Compound, Symmetry, Theory, Volume [Å^3/atom]
Cd2SnGeAs4, I-42m, DFT-r2SCAN, 26.8
Zn6S5Se, P3m1, Stillinger-Weber (force field), 20.3